Q: What does r2SCAN meta-GGA give for W3Mo (Immm)?
A: The elastic constant C11 is 540 GPa, the elastic constant C12 is 195 GPa, the elastic constant C13 is 195 GPa, the elastic constant C22 is 505 GPa, the elastic constant C23 is 225 GPa and the elastic constant C33 is 505 GPa.

Task: estimate the r2SCAN meta-GGA result for LaTiTeO6 (P312, No. 149).
Answer: avg. Bader charge (La) 2.30 e, avg. Bader charge (Ti) 2.27 e, avg. Bader charge (Te) 2.98 e and avg. Bader charge (O) -1.26 e